Compound	Space group	System	Theory	Remark	²⁹Si a_iso [MHz]	Silicon-29 dipolar hyperfine coupling constant (A∥ − A_iso)/2 [MHz]
4H-CSi	-	Si-site Nb (Nb_{Si}), 4H polytype, charge -1, spin 1, on the quasi-cubic site of Si, about C3v symmetry, nucleus: Si with 4 C at 1.84 to 1.92 Å, 2.9 Å from the atom with the most spin, mean of 3 alike	r2SCAN on HSE06 geometries	the isotropic part lacks core polarization	-26.9	-0.60
diamond cubic Si	Fd-3m	Au on Si's site next to interstitial Fe, charge 0, spin 3/2, about Cs symmetry, nucleus: Si with 3 Si at 2.34 to 2.39 Å, 1 Au at 2.47 Å and 1 Fe at 2.57 Å, 2.57 Å from the atom with the most spin, mean of 2 alike	r2SCAN on HSE06 geometries	the isotropic part lacks core polarization	8.45	2.86